Formula	Symmetry	System	Functional	Remark	Result
Nb2Zr4C3N3	C2/m	neutral carbon-on-nitrogen antisite (C_N) (site 1 of 2), 36-site supercell	r2SCAN meta-GGA	-	density of electronic states g(E) within roughly 0.4 eV on either side of the Fermi level 0.262 states/eV per atom
CuCa2O3	Immm	substitutional hydrogen impurity at the oxygen site (H_O) (next to 1 Cu), with 16.7% hydrogen	HISS	doubtful: the average over energy may be far from the value at the Fermi level itself, and can even change the other way	density of electronic states g(E) within roughly 0.4 eV on either side of the Fermi level 0.221 states/eV per atom
Rh2BaP2	I4/mmm	neutral barium-site vacancy (V_Ba), 25-site supercell	optB86b-vdW	-	density of electronic states g(E) within roughly 0.4 eV on either side of the Fermi level 0.625 states/eV per atom
ZnNi6Ti	P4/mmm	neutral zinc-site vacancy (V_Zn), 32-site supercell	r2SCAN meta-GGA	-	density of electronic states g(E) within roughly 0.4 eV on either side of the Fermi level 0.658 states/eV per atom; spin polarization near the Fermi level -57.04 %; net spin magnetisation per cell 7.015 Bohr magnetons; maximum spin magnetic moment on a single atom 0.441 Bohr magnetons
γ-MoC	P-6m2	Mg substituting for Mo, 1 in 18	DFT-LDA	-	density of electronic states g(E) within roughly 0.4 eV on either side of the Fermi level 0.337 states/eV per atom
Sc3VRu4	R-3m	-	BEEF-vdW	-	density of electronic states g(E) within roughly 0.4 eV on either side of the Fermi level 0.635 states/eV per atom
CuNiS4	-	substitutional chlorine impurity at the sulfur site (Cl_S) (site 2 of 2) in a sheet, 1/24 substitution	DFT (PBEsol)	-	density of electronic states g(E) within roughly 0.4 eV on either side of the Fermi level 0.441 states/eV per atom
Y2GaSi2	P4/mbm	-	HSEsol	-	density of electronic states g(E) within roughly 0.4 eV on either side of the Fermi level 0.296 states/eV per atom